{"formula": "Ru(dmpd)2 adsorbed on Ru(0001) precovered with 5.0 H per nm²", "case": "1.59 nm² cell, dmpd: 2,4-dimethylpentadienyl", "xc": "optB88-vdW//rev-vdW-DF2", "remark": "the same calculation in rev-vdW-DF2 missed its lab check on clean surfaces; the search may have missed a lower arrangement of the layer", "adsorbate binding energy (negative = attractive) [eV]": -1.32, "ΔΔE_ads vs. clean surface (positive = weaker binding) [eV]": 0.09}
{"formula": "N₂H₄ adsorbed on N(CH₃)₂-precovered Mo(110) with 4.5 N(CH₃)₂ per nm²", "case": "supercell area of 1.12 nm²", "xc": "r²SCAN+rVV10//rev-vdW-DF2", "remark": "the same calculation in rev-vdW-DF2 missed its lab check on clean surfaces; the layer rearranges into a higher form than its reference, and a lower one may exist", "adsorbate binding energy (negative = attractive) [eV]": -0.77, "ΔΔE_ads vs. clean surface (positive = weaker binding) [eV]": 1.10}
{"formula": "CO₂ adsorbed on CO-precovered Ir(211) with 9.1 CO per nm²", "case": "supercell area of 1.09 nm²", "xc": "optB88-vdW//rev-vdW-DF2", "remark": "the same calculation in rev-vdW-DF2 missed its lab check on clean surfaces", "adsorbate binding energy (negative = attractive) [eV]": -0.29}